compound & symmetry & system & method & result \\
\hline
Cu2MgSiTe4 & I-42m & - & AMSET without the carriers' screening of phonons (r2SCAN's bands fitted to HSE06's, with spin-orbit coupling) & electron mobility at 600 K (AMSET) 85 cm2/V·s; AMSET power factor at 600 K and optimal electron doping 13.9 μW/(cm K²); n-type Seebeck coefficient S (10¹⁹ cm⁻³, 600 K, AMSET) -325 μV K⁻¹; maximum n-type thermoelectric figure of merit at 600 K for an assumed κL 0.64; μe (AMSET, 600 K, second-best axis) 94 cm2/V·s; Fröhlich scattering rate for electrons in the pristine material at 600 K 39.6 per ps \\
CaIn2P2 & P63/mmc & - & AMSET without the carriers' screening of phonons (r2SCAN's bands fitted to HSE06's, with spin-orbit coupling) & electron mobility at 600 K (AMSET) 69 cm2/V·s; AMSET power factor at 600 K and optimal electron doping 42.6 μW/(cm K²); n-type Seebeck coefficient S (10¹⁹ cm⁻³, 600 K, AMSET) -354 μV K⁻¹; maximum n-type thermoelectric figure of merit at 600 K for an assumed κL 0.84; μe (AMSET, 600 K, second-best axis) 65 cm2/V·s; Fröhlich scattering rate for electrons in the pristine material at 600 K 70.0 per ps \\
Ba2GaGeP & P21/m & - & AMSET without the carriers' screening of phonons (r2SCAN's bands fitted to HSE06's, with spin-orbit coupling) & electron mobility at 600 K (AMSET) 25 cm2/V·s; AMSET power factor at 600 K and optimal electron doping 17.4 μW/(cm K²); n-type Seebeck coefficient S (10¹⁹ cm⁻³, 600 K, AMSET) -381 μV K⁻¹; maximum n-type thermoelectric figure of merit at 600 K for an assumed κL 0.74; μe (AMSET, 600 K, second-best axis) 28 cm2/V·s; Fröhlich scattering rate for electrons in the pristine material at 600 K 120.3 per ps \\
ordered Mg0.2Zn0.8Se & P3m1 & - & AMSET without the carriers' screening of phonons (r2SCAN's bands fitted to HSE06's, with spin-orbit coupling) & electron mobility at 600 K (AMSET) 114 cm2/V·s; AMSET power factor at 600 K and optimal electron doping 2.9 μW/(cm K²); n-type Seebeck coefficient S (10¹⁹ cm⁻³, 600 K, AMSET) -151 μV K⁻¹; maximum n-type thermoelectric figure of merit at 600 K for an assumed κL 0.15; μe (AMSET, 600 K, second-best axis) 121 cm2/V·s; Fröhlich scattering rate for electrons in the pristine material at 600 K 88.7 per ps \\
Cu2ZnSiTeSe3 & Cm & - & AMSET without the carriers' screening of phonons (r2SCAN's bands fitted to HSE06's, with spin-orbit coupling) & electron mobility at 600 K (AMSET) 251 cm2/V·s; AMSET power factor at 600 K and optimal electron doping 11.4 μW/(cm K²); n-type Seebeck coefficient S (10¹⁹ cm⁻³, 600 K, AMSET) -199 μV K⁻¹; maximum n-type thermoelectric figure of merit at 600 K for an assumed κL 0.44; μe (AMSET, 600 K, second-best axis) 240 cm2/V·s; Fröhlich scattering rate for electrons in the pristine material at 600 K 34.8 per ps \\
Y2CSe & P63/mmc & temperature: 600, bands: hse06, carriers: electrons, doping: 19 & AMSET without the carriers' screening of phonons (r2SCAN's bands fitted to HSE06's, with spin-orbit coupling) & electron mobility at 600 K (AMSET) 49 cm2/V·s; μe (AMSET, 600 K, second-best axis) 62 cm2/V·s; POP share of the total electron scattering rate at 600 K (pure crystal) 98 %; Fröhlich scattering rate for electrons in the pristine material at 600 K 108.3 per ps; electron drift mobility μ computed using AMSET at a carrier density of 10¹⁹ cm⁻³ and 600 K 46 cm2/V·s; electrical conductivity at an electron concentration of 10¹⁹ cm⁻³ and 600 K (AMSET) 73 S/cm \\
HgAlSbTe & R3m & - & AMSET without the carriers' screening of phonons (r2SCAN's bands fitted to HSE06's, with spin-orbit coupling) & electron mobility at 600 K (AMSET) 503 cm2/V·s; AMSET power factor at 600 K and optimal electron doping 5.3 μW/(cm K²); n-type Seebeck coefficient S (10¹⁹ cm⁻³, 600 K, AMSET) -100 μV K⁻¹; maximum n-type thermoelectric figure of merit at 600 K for an assumed κL 0.26; μe (AMSET, 600 K, second-best axis) 495 cm2/V·s; Fröhlich scattering rate for electrons in the pristine material at 600 K 40.6 per ps \\
HgCd2Te3 & Cmc21 & - & AMSET without the carriers' screening of phonons (r2SCAN's bands fitted to HSE06's, with spin-orbit coupling) & electron mobility at 600 K (AMSET) 341 cm2/V·s; AMSET power factor at 600 K and optimal electron doping 4.0 μW/(cm K²); n-type Seebeck coefficient S (10¹⁹ cm⁻³, 600 K, AMSET) -102 μV K⁻¹; maximum n-type thermoelectric figure of merit at 600 K for an assumed κL 0.20; μe (AMSET, 600 K, second-best axis) 325 cm2/V·s; Fröhlich scattering rate for electrons in the pristine material at 600 K 57.8 per ps \\